formula; system; theory; remark; thermochemical threshold energy at 0 K [eV]
gas-phase ion-pair formation e⁻ + SnMe(NH2)2 → SnMe(NH2)⁺ + NH2⁻ + e⁻; -; PBE0-D3(BJ)//ωB97X-D3(BJ); not checked against measurements; 8.99
polar dissociation of an isolated W(C2H4)(CO)5 molecule to W(CO)5⁻ and C2H4⁺ by electron impact; -; PBE0-D3(BJ)//ωB97X-D3(BJ); not checked against measurements; 9.42
the gas-phase dissociative electron attachment e⁻ + AlH2(vinyl) → AlH2 + C2H3⁻; -; CCSD(T)//ωB97X-D3(BJ); not checked against measurements; 3.23
gas-phase dissociative ionization e⁻ + WO(NMe2)2 → WO(NMe2)⁺ + NMe2 + 2 e⁻; -; ωB97M-V//ωB97X-D3(BJ); "not checked against measurements; a ground state's spin is unsure; spin-contaminated"; 11.39
the gas-phase dissociative ionization e⁻ + SnH2(OMe2) → SnH(OMe2)⁺ + H + 2 e⁻; -; CCSD(T)//ωB97X-D3(BJ); not checked against measurements; 8.71
the gas-phase dissociative ionization e⁻ + Me-amd → CH3NCNCH3⁺ + CH3 + 2 e⁻; parent molecule: the neutral radical of the N,N'-dimethylacetamidinato ligand; CCSD(T)//ωB97X-D3(BJ); not checked against measurements; 9.88
reaction Zr(SiCl3)Cl3(g) + e⁻ → Zr(SiCl3)Cl2⁺(g, rearranged) + Cl⁻(g) + e⁻; -; PBE0-D3(BJ)//ωB97X-D3(BJ); not checked against measurements; 7.93
electron-induced dipolar dissociation of gaseous SiH2(NCO) into H⁻ and SiH(NCO)⁺; -; B2GP-PLYP-D3(BJ)//ωB97X-D3(BJ); not checked against measurements; 10.71
I⁺ + OH⁻ ion-pair channel of gas-phase HOI under electron impact; -; r2SCAN-D4//ωB97X-D3(BJ); not checked against measurements; 10.71
gas-phase DI process e⁻ + ScI2(OH) → 2e⁻ + ScI2⁺ + OH; -; B2GP-PLYP-D3(BJ)//ωB97X-D3(BJ); not checked against measurements; 12.45
PtBr(CO)⁻ + CO channel of dissociative attachment to PtBr(CO)2 in the gas phase; -; PBE0-D3(BJ)//ωB97X-D3(BJ); not checked against measurements; -2.30
gas-phase dissociative ionization e⁻ + GeCl2(PMe3) → GeCl(PMe3) + Cl⁺ + 2 e⁻; -; PBE0-D3(BJ)//ωB97X-D3(BJ); not checked against measurements; 16.93
gas-phase ion-pair formation e⁻ + TaF5(OMe2) → TaF5⁻ + Me2O⁺ + e⁻; -; PBE0-D3(BJ)//ωB97X-D3(BJ); not checked against measurements; 9.49
gas-phase dissociative ionization e⁻ + AlMe(NMe2)2 → Al(NMe2)2⁺ + CH3 + 2 e⁻; -; PBE0-D3(BJ)//ωB97X-D3(BJ); not checked against measurements; 9.83
dissociative electron capture by gaseous SbCl2I to give SbCl2 + I⁻; -; CCSD(T)//ωB97X-D3(BJ); not checked against measurements; -0.84
gas-phase ion-pair formation e⁻ + SnMeF → SnF⁺ + CH3⁻ + e⁻; -; r2SCAN-D4//ωB97X-D3(BJ); not checked against measurements; 9.70
gas-phase dissociative ionization e⁻ + B(OMe) → B + OCH3⁺ (rearranged) + 2 e⁻; -; PBE0-D3(BJ)//ωB97X-D3(BJ); not checked against measurements; 13.47
the gas-phase ion-pair formation e⁻ + NbF2Cl → NbFCl⁺ + F⁻ + e⁻; -; PBE0-D3(BJ)//ωB97X-D3(BJ); not checked against measurements; 10.64
the gas-phase dissociative ionization e⁻ + CH3CHF2 → CH3CF2⁺ + H + 2 e⁻; parent molecule: 1,1-difluoroethane; B2GP-PLYP-D3(BJ)//ωB97X-D3(BJ); this method's mean absolute error is over its lab check's limit; 11.93
the gas-phase dissociative ionization e⁻ + Te(NCO)2 → Te(NCO) + NCO⁺ + 2 e⁻; -; ωB97M-V//ωB97X-D3(BJ); not checked against measurements; 14.12
electron-induced dipolar dissociation of gaseous TiClBr into Cl⁻ and TiBr⁺; -; ωB97M-V//ωB97X-D3(BJ); not checked against measurements; 8.33
reaction SiH(CF3)(g) + e⁻ → Si(CF3)⁺(g, rearranged) + H⁻(g) + e⁻; -; CCSD(T)//ωB97X-D3(BJ); not checked against measurements; 9.13
GaH2⁻ + NH3 channel of dissociative attachment to GaH2(NH3) in the gas phase; -; r2SCAN-D4//ωB97X-D3(BJ); not checked against measurements; -0.34
electron-induced dipolar dissociation of gaseous MoSCl4 into Cl⁻ and MoSCl3⁺; -; ωB97M-V//ωB97X-D3(BJ); not checked against measurements; 6.76
the gas-phase dissociative ionization e⁻ + TeHMe → TeMe + H⁺ + 2 e⁻; -; ωB97M-V//ωB97X-D3(BJ); not checked against measurements; 16.10
the gas-phase dissociative ionization e⁻ + nPrNH2 → NH2CH2CH2 + CH3⁺ + 2 e⁻; parent molecule: propylamine; ωB97M-V//ωB97X-D3(BJ); -; 13.53
the gas-phase dissociative electron attachment e⁻ + BH(NMe2)2 → BH(NMe2)⁻ + NMe2; -; PBE0-D3(BJ)//ωB97X-D3(BJ); not checked against measurements; 4.85
gas-phase dissociative electron attachment e⁻ + C2HF3 → CHF=CF⁻ + F; parent molecule: trifluoroethylene; PBE0-D3(BJ)//ωB97X-D3(BJ); not checked against measurements; 3.59
gas-phase dissociative ionization e⁻ + HfCl4(PMe3) → HfCl3(PMe3) + Cl⁺ + 2 e⁻; -; B2GP-PLYP-D3(BJ)//ωB97X-D3(BJ); not checked against measurements; 18.04
gas-phase dissociative electron attachment e⁻ + MoCp(CO)2(NO) → Mo(CO)2(NO) + Cp⁻; -; B2GP-PLYP-D3(BJ)//ωB97X-D3(BJ); "not checked against measurements; the double hybrid and the other functionals disagree; spin-contaminated"; 4.21
gas-phase dissociative electron attachment e⁻ + InMe(vinyl) → In(vinyl) + CH3⁻; -; ωB97M-V//ωB97X-D3(BJ); not checked against measurements; 1.04
gas-phase DI process e⁻ + ScCl3(CO) → 2e⁻ + ScCl3⁺ + CO; -; PBE0-D3(BJ)//ωB97X-D3(BJ); not checked against measurements; 11.42